Computed values

At the r²SCAN + T-matrix and Boltzmann transport level, Au substituting for Si (Au_{Si}) in zinc-blende Ge₀.₅Si₀.₅ (ordered approximant, net defect charge +1 e, e-ph scattering omitted) (remark: this method missed its lab check on dopants that give free carriers; rough, as its electronic state depends on the k-points; the real, disordered material conducts heat much less well; sensitive to a small gap between the defect's levels) shows a defect density required to reduce the lattice thermal conductivity by 10% at 300 K of 2.2e+17 per cm³ and a defect density required to reduce the lattice thermal conductivity by 50% at 300 K of 6.8e+18 per cm³.

At the PBEsol (partly with r²SCAN force constants) + T-matrix and Boltzmann transport level, Fe substituting for In (Fe_{In}) in bixbyite indium oxide (S₆-symmetric In site, charge +1, 4 unpaired electrons, free-carrier scattering excluded) (remark: the same calculation in r2SCAN missed its lab check on dopants that give free carriers; the defect's scattering is probably a little low; leaves out scattering by the defect's spin or reorientation; the change in the bonds probably reaches beyond the atoms calculated) shows a defect density required to reduce the lattice thermal conductivity by 10% at 300 K of 7e+19 per cm³.

According to r²SCAN + T-matrix and Boltzmann transport, W substituting for In (W_{In}) in indium phosphide (charge state q = 0, spin S = 1/2) (remark: this method missed its lab check; leaves out scattering by the defect's spin or reorientation; sensitive to a small gap between the defect's levels) has a defect density required to reduce the lattice thermal conductivity by 10% at 300 K of 6e+18 per cm³ and a defect density required to reduce the lattice thermal conductivity by 50% at 300 K of 9.3e+19 per cm³.

At the PBEsol (partly with r²SCAN force constants) + T-matrix and Boltzmann transport level, Fe in an interstitial position (Feᵢ) in gallium nitride (q = +3, S = 5/2, without phonon–carrier scattering, orientational average) (remark: the same calculation in r2SCAN missed its lab check on dopants that give free carriers; the defect's scattering is probably a little low; leaves out scattering by the defect's spin or reorientation) shows a defect density required to reduce the lattice thermal conductivity by 10% at 300 K of 3.9e+18 per cm³ and a defect density required to reduce the lattice thermal conductivity by 50% at 300 K of 6.2e+19 per cm³.

According to HSE06 (partly with r²SCAN force constants) + T-matrix and Boltzmann transport, Zn in an interstitial position (Znᵢ) in beta-gallium oxide in C2/m, no. 12 (q = +2, w/o free-carrier scattering, directional avg.) (remark: the same calculation in r2SCAN missed its lab check on dopants that give free carriers; the defect's scattering is probably a little low) has a defect density required to reduce the lattice thermal conductivity by 10% at 300 K of 2.3e+19 per cm³ and a defect density required to reduce the lattice thermal conductivity by 50% at 300 K of 4.1e+20 per cm³.

According to PBEsol (partly with r²SCAN force constants) + T-matrix and Boltzmann transport, Cl substituting for O (Cl_{O}) in tetragonal rutile tin dioxide (q = +1, w/o free-carrier scattering, directional avg.) (remark: the same calculation in r2SCAN missed its lab check on dopants that give free carriers; the defect's scattering is probably a little low) has a defect density required to reduce the lattice thermal conductivity by 10% at 300 K of 4.4e+19 per cm³ and a defect density required to reduce the lattice thermal conductivity by 50% at 300 K of 6.8e+20 per cm³.

According to r²SCAN + T-matrix and Boltzmann transport, P in an interstitial position (Pᵢ) in aluminum nitride (q = +5, w/o free-carrier scattering, directional avg.) (remark: this method missed its lab check on dopants that give free carriers; the defect's scattering is probably a little low; its structure depends on the supercell's size) has a defect density required to reduce the lattice thermal conductivity by 10% at 300 K of 3.3e+18 per cm³ and a defect density required to reduce the lattice thermal conductivity by 50% at 300 K of 4.8e+19 per cm³.

At the r²SCAN + T-matrix and Boltzmann transport level, substitutional Rh (Rh_{Si}) in silicon (charge state q = 0, spin S = 1/2) (remark: this method missed its lab check; leaves out scattering by the defect's spin or reorientation; rough, as its electronic state depends on the k-points) shows a defect density required to reduce the lattice thermal conductivity by 10% at 300 K of 9.8e+17 per cm³ and a defect density required to reduce the lattice thermal conductivity by 50% at 300 K of 2.7e+19 per cm³.